DFT results

| crystal | case | functional | remark | result |
|---|---|---|---|---|
| a C dangling bond (backed by three Si) with added Cl near the interface of Al2O3 on 4H-SiC(0001) | 1.1 Å into the 4H-SiC from interface 2, the C face, (000-1), of 4H-SiC against Al2O3 | HSE06 hybrid DFT | one site in one model; the passivant also bonds to other atoms | net spin moment, q = 0 0.00 μ_B; nearest-neighbour distance of the Cl atom (Cl–C), q = 0 1.772 Å; IAO partial charge on Cl (charge state 0) 0.26 e |
| interstitial H near the interfaces of the Si(110)/SiO$_2$/HfO$_2$ stack | 0.1 Å into the Si from interface 1, the upper (110) face of Si against SiO2, bonded to 1 O at charge +1, bonded to 1 Si at charge -1 | TASK | one site in one model; shallow levels aren't counted; its depth differs with its charge | stable defect charge at E$_F$ − E$_V$ = 0, with E$_V$ that of Si 1 e; thermodynamically stable charge state for E$_F$ at the Si CBM -1 e |